Calculated properties

PBE+D3(BJ) gives Sn2GeSe6 in C2/m (remark: without LO-TO splitting) a highest phonon wavenumber at q = 0 (without LO–TO splitting) of 251 1/cm.